Computed values

Compound  Symmetry  System  Theory  Lattice mismatch strain with Fe(001) at the best simple match [%]  Minimal coincident interface area (MCIA) with Fe(001) at 2% tolerance [Å²]
orthorhombic O$_{6}$PbSrTi$_{2}$  Amm2, orthorhombic  substrate: Fe(001)  DFT-r2SCAN  3.9  115